First-principles data

CuAu-ordered InGaSb2 (space group No. 115), -1% (001) biaxial strain by DFT (PBEsol) (remark: without LO-TO splitting) → top zone-centre optical mode 205 cm^-1
In2PAs (space group P-4m2) by PET-MAD-S 1.6+D3(BJ) (machine-learned potential) (remark: without LO-TO splitting) → top zone-centre optical mode 299 cm^-1
Mg7S4Se3 (space group No. 160) by PET-MAD-S 1.6+D3(BJ) (machine-learned potential) (remark: without LO-TO splitting) → top zone-centre optical mode 405 cm^-1
InGaTe2 (space group P-6m2) by PBE+D3(BJ) (remark: without LO-TO splitting) → top zone-centre optical mode 271 cm^-1